First-principles data

A sheet of GeSb2Se4 (-1% uniaxial strain in its plane, at right angles to a shortest lattice vector) was studied in PBE (remark: doubtful), where its valence band maximum below the vacuum level equals 4.80 eV.
A two-dimensional structure of Sn2HfS5Se (under an in-plane biaxial strain of -0.75%) was studied in HSE06@PBE (remark: doubtful), where its valence band maximum below the vacuum level equals 6.82 eV.